DFT results

Task: estimate the G₀W₀@r²SCAN result for Cd(OH)F in P63mc.
Answer: one-shot GW band gap 4.96 eV

Q: What does G₀W₀@r²SCAN give for AsKMg in #129 (atoms: as cut)?
A: The one-shot GW band gap is 2.45 eV.